Simulation summary

Task: estimate the r2SCAN+U result for trigonal RbBiMnF₆ (P312).
Answer: distance between the nearest manganese and fluorine atoms 2.13 angstrom, distance between the nearest bismuth and fluorine atoms 2.27 angstrom and distance between the nearest rubidium and fluorine atoms 2.85 angstrom

Task: estimate the r2SCAN result for Ca2Mg2Pd15 (R-3m).
Answer: shortest Pd–Pd bond length 2.63 angstrom, distance between the nearest magnesium and palladium atoms 2.76 angstrom and distance between the nearest calcium and palladium atoms 3.18 angstrom

Task: estimate the r2SCAN+rVV10 result for monoclinic Th₆Si₂PTe₃ (C2/m).
Answer: distance between the nearest thorium and phosphorus atoms 2.88 angstrom, distance between the nearest thorium and silicon atoms 2.91 angstrom and distance between the nearest thorium and tellurium atoms 3.26 angstrom

Task: estimate the r2SCAN result for hexagonal SrPtP (P6̄m2).
Answer: distance between the nearest platinum and phosphorus atoms 2.36 angstrom and distance between the nearest strontium and platinum atoms 3.28 angstrom

Q: What does r2SCAN+rVV10 give for triclinic KHfH₂Cl₈ (P1̄)?
A: The distance between the nearest hydrogen and chlorine atoms is 1.31 angstrom, the distance between the nearest hafnium and chlorine atoms is 2.41 angstrom and the distance between the nearest potassium and chlorine atoms is 3.11 angstrom.

Q: What does r2SCAN+rVV10 give for tetragonal Ca₄BiSbN (I4mm)?
A: The distance between the nearest calcium and nitrogen atoms is 2.39 angstrom, the distance between the nearest calcium and bismuth atoms is 3.23 angstrom and the distance between the nearest calcium and antimony atoms is 3.23 angstrom.

Q: What does r2SCAN+rVV10 give for La6Bi3Te2Se (C2/m)?
A: The distance between the nearest lanthanum and selenium atoms is 3.13 angstrom, the distance between the nearest lanthanum and bismuth atoms is 3.22 angstrom and the distance between the nearest lanthanum and tellurium atoms is 3.25 angstrom.

Q: What does r2SCAN give for tetragonal Co₂Zr₃B₂N₃ (I4/mmm)?
A: The distance between the nearest boron and nitrogen atoms is 1.52 angstrom, the distance between the nearest cobalt and boron atoms is 2.01 angstrom and the distance between the nearest zirconium and nitrogen atoms is 2.13 angstrom.

Q: What does r2SCAN+U give for BaVO(H2PO4)(PO4)·H2O (P21/c)?
A: The distance between the nearest hydrogen and oxygen atoms is 0.98 angstrom, the distance between the nearest phosphorus and oxygen atoms is 1.51 angstrom, the distance between the nearest vanadium and oxygen atoms is 1.61 angstrom and the distance between the nearest barium and oxygen atoms is 2.76 angstrom.

Task: estimate the r2SCAN result for tetragonal YZrPd₂ (P4/mmm).
Answer: distance between the nearest zirconium and palladium atoms 2.83 angstrom and distance between the nearest yttrium and palladium atoms 3.13 angstrom

Q: What does r2SCAN+rVV10 give for CsLi2I3 (P-4m2)?
A: The distance between the nearest lithium and iodine atoms is 2.75 angstrom and the distance between the nearest cesium and iodine atoms is 3.90 angstrom.

Task: estimate the r2SCAN+rVV10 result for triclinic Ti₁₃Te₂₄ (P1̄).
Answer: distance between the nearest titanium and tellurium atoms 2.73 angstrom